Calculated properties

Formula  Symmetry  Theory  Enthalpy of formation [eV per atom]
PdCoSi  P6<sub>3</sub>/mmc  SevenNet-l3i5 (machine-learned potential)  -0.44